{"compound": "HfZrTa2Nb2N6", "space_group": "Cm", "method": "DFT (PBE)", "formation energy [eV atom⁻¹]": -1.3}
{"compound": "TiWC (11-20) surface", "space_group": "P3m1, #156", "system": "4.5 Å film", "method": "DFT (PBE)", "WF [eV]": 3.6}
{"compound": "TiSi (010) surface", "space_group": "Cmmm, #65", "system": "6.2 Å film", "method": "DFT (PBEsol)", "WF [eV]": 3.7}
{"compound": "Ta2O5", "space_group": "Cmmm", "system": "(110) surface, 3.7 Å film", "method": "RPBE", "EA [eV]": 3.7, "expt.": "Ta2O5 (phase not stated): electron affinity 3.3 eV"}